Task: estimate the harmonic transition-state theory on rev-vdW-DF2 result for the elementary step H₂* → 2H* on Mo(321) with a H precoverage of 13.5 × 10¹⁴ atoms/cm² (periodic surface cell of 1.11 square nanometres) (remark: this method missed its lab check on clean surfaces' barriers).
Answer: base-10 logarithm of the forward reaction rate constant in s⁻¹ at 200 °C 12.7, base-10 logarithm of the forward reaction rate constant in s⁻¹ at 300 °C 12.8, base-10 logarithm of the forward reaction rate constant in s⁻¹ at 400 °C 12.8, log10 of the site-normalized backward rate constant in s⁻¹ at unit coverages, 300 °C 7.5 and log10 of the probability of reaction per impinging gas molecule at 300 °C, provided the layer does not block it -0.7

Task: estimate the DFT-r2SCAN result for arsenic substituted for silicon at the coincidence interface between silicon-terminated CoSi₂(111) and ruthenium (0001) (one impurity atom per 0.86 nm², near-coincidence match of 7:13 surface cells, in-plane rotation 5.2°, misfit accommodated by straining the ruthenium 2% and 2%) (remark: not checked against measurements; an idealized interface, with no sites tried inside the Ru; the conductor would break within itself first).
Answer: fracture-surface segregation energy of a substitutional solute relative to bulk CoSi₂, solute on the CoSi₂ side (negative if bound) -1.47 eV

Task: estimate the DFT-PBEsol result for off-center Ir on Sc's site in Al3Sc [Pm-3m] (remark: not checked against measurements).
Answer: defect formation energy relative to the lowest-energy Ir site at the Al-rich limit where a native defect becomes spontaneous 0.03 eV, defect formation energy relative to the lowest-energy Ir site at the Sc-rich limit where a native defect becomes spontaneous 3.41 eV and relative formation energy of Ir (most stable site = 0) at chemical potentials midway between the two limits 1.72 eV

Q: What does HSE06 on r2SCAN+rVV10 geometries give for orthorhombic Hf₀.₅Zr₀.₅O₂ (Pbcn, nonpolar) doped with 12.5 cation% La and 6.25 anion% F (stress-free, Hf₁₄Zr₁₄La₄O₆₀F₄ SQS supercell, one configuration) (remark: not checked against measurements)?
A: The shift of the highest occupied level from its position in the polar Pca2_1 phase, using anion alignment is -0.16 eV and the ΔE_CBM vs polar Pca21 phase (anion alignment) is 0.18 eV.

Q: What does r2SCAN+rVV10 give for MoF6 adsorbed on a full inhibitor layer of acetic acid (bound by AcOH + OH* → C2H3O2* + H2O; 5.4 per nm²) on amorphous Al₂O₃ with 7.2 OH/nm² (1.11 nm² periodic slab model) (remark: not checked against measurements; one patch of a glass that a learned potential made; the reference layer relaxed to a lower form; the slab has a lower form)?
A: The adsorption energy for molecular (undissociated) adsorption, negative if favorable is -0.69 eV.

Task: estimate the LAK on r2SCAN geometries result for a Ga atom (bonded to 4 O; 3.96 Å from the defect) at interstitial H (charge +1; as a hydroxyl; nearest metals Ga at 2.3 Å, Ga at 2.3 Å, Zn at 2.4 Å, Zn at 2.5 Å and In at 2.6 Å) in amorphous 2:2:1 indium-gallium-zinc oxide (remark: such values missed their lab check; a learned potential made the glass; includes a lasting rearrangement of the glass).
Answer: ⁷¹Ga quadrupolar coupling constant C_Q -14.8 MHz

Q: What does r2SCAN+rVV10 give for 3-hexyne adsorbed on bare Co(0001) (molecularly adsorbed at 0.68 per nm²) (remark: this method missed its lab check)?
A: The adsorption energy, defined as E(adsorbate/surface) − E(surface) − E(free adsorbate) is -3.17 eV.

Task: estimate the HSE06 (partly with r2SCAN force constants) + T-matrix and Boltzmann transport result for In on C's site in 4H-SiC [P63mc] (4H polytype, hexagonal (h) C site, charge +1, 2 unpaired electrons, no free-carrier scattering, averaged over directions) (remark: the same calculation in r2SCAN missed its lab check on dopants that give free carriers; the defect's scattering is probably a little low; leaves out scattering by the defect's spin or reorientation; from a small supercell, whose images affect the defect strongly).
Answer: lattice thermal conductivity at 300 K for a defect concentration of 1 × 10¹⁷ cm⁻³ 467 W/m·K, κ_L at 300 K with 1 × 10¹⁸ defects/cm³ 438 W/m·K, κ_ph (T = 300 K, n_def = 1 × 10¹⁹ cm⁻³) 311 W/m·K and lattice thermal conductivity (LTC) with 1 × 10^20 defects/cm^3 at T = 300 K 126 W/m·K

Q: What does transition-state theory on ωB97M(2)//PBE0-D3(BJ) give for the gas-phase reaction SiHCl3 → SiCl2 + HCl (remark: not checked against measurements)?
A: The base-10 logarithm of the high-pressure limiting rate constant (in s⁻¹) at 200 °C is -18.8, the base-10 logarithm of the high-pressure limiting rate constant (in s⁻¹) at 300 °C is -13.0 and the base-10 logarithm of the high-pressure limiting rate constant (in s⁻¹) at 400 °C is -9.0.

Q: What does ωB97M-V/SMD//B3LYP-D4 give for the H₂SO₄-induced splitting of the Si–N bond in a water-solvated silicon nitride cluster (Si(NHSiH₃)₃-NH₂) (3 additional explicit water molecules, 1 M preassociated etchant, associative pathway) (remark: this method missed its lab check)?
A: The ΔE_el(separated reactants → reactant complex) is -99.1 kJ mol⁻¹, the electronic energy of the first transition state (Si–O bond formation with hydrogen transfer) with respect to the isolated reactants is -77.7 kJ mol⁻¹, the electronic energy ΔE of the first intermediate (an adduct) with the separated reactants as zero is -97.4 kJ mol⁻¹, the electronic energy of the transition state involving 2 hydrogen transfers (TS2) referenced to the infinitely separated reactants is -86.6 kJ mol⁻¹, the electronic energy of the adduct intermediate IM2 with respect to the separated reactants is -130.9 kJ mol⁻¹ and the electronic energy ΔE of the third TS (rupture of the Si–N bond) measured from the isolated reactants is -80.1 kJ mol⁻¹.

Q: What does HSE06 on r2SCAN geometries give for an In atom (bonded to 5 O at 2.02 to 2.26 Å) (the lower in coupling of 2 such) in a-InGaZnO₄ (cooling rate 3 K/ps) (defect-free quenched configuration #5) (remark: such values missed their lab check, which had only other elements; a learned potential made the glass; the sign means little, as η is near 1)?
A: The ¹¹⁵In NMR quadrupolar coupling parameter C_Q is -76 MHz.

Task: estimate the DFT-HSE06 result for a Fe substitutional on Sn in rutile tin dioxide (charge -1, spin 5/2, about D2h symmetry, nucleus: Sn with 6 O at 2.04 to 2.09 Å, 3.16 Å from the atom with the most spin, mean of 2 alike) (remark: the isotropic part lacks core polarization).
Answer: isotropic ¹¹⁹Sn hyperfine coupling constant A_iso -10.9 MHz and ¹¹⁹Sn dipolar hyperfine coupling T (A∥ = a_iso + 2T) -1.01 MHz

Task: estimate the DFT-r2SCAN result for the complex formed by a N substitutional on O and an O monovacancy in zinc oxide (ZnO) (charge +1, atom: N with 4 Zn at 1.86 to 1.93 Å, part of the defect).
Answer: ground-state Bader charge of N -1.46 e

Task: estimate the r2SCAN+rVV10 result for WOCl₄/(2×2)-O/Ir(111) with a quarter monolayer of fcc-site O (molecularly adsorbed at 0.98 per nm²) (remark: partly dissociated, with a bond stretched by over 18%; at best metastable, as a reacted form is lower in r2SCAN+rVV10; a bond of the surface opens).
Answer: energy cost of deforming the surface to its adsorbed geometry 2.04 eV, adsorbate distortion energy 3.26 eV, adsorbate-slab interaction energy, excluding deformation energies -8.00 eV, nonlocal vdW term of the adsorption energy -0.68 eV, ΔZPE_ads 0.02 eV and highest harmonic vibrational frequency of the adsorbate 1025 1/cm

Task: estimate the RPBE//rev-vdW-DF2 result for CCHCH(O)CCC* dissociation into CCCCHO* and CHC* on Ru(101̄1) (remark: not checked against measurements).
Answer: reaction energy at infinite separation of the adsorbed species -0.76 eV

Task: estimate the DFT-r2SCAN result for an amorphous Al₂O₃ film with Pt(111) top and bottom electrodes (IF1) (remark: one small model of the interface).
Answer: areal density of electrode–oxide Pt-Al bonds 5.0 per nm², mean length of Pt-Al bonds joining the electrode to the oxide 2.56 Å, areal density of electrode–oxide Pt-O bonds 5.0 per nm² and mean length of Pt-O bonds joining the electrode to the oxide 2.12 Å